Simulation summary

CaZnP in #12; r2SCAN (remark: doubtful: two programs disagree under PBEsol); hole eff. mass (directional harmonic avg.): 0.879 m₀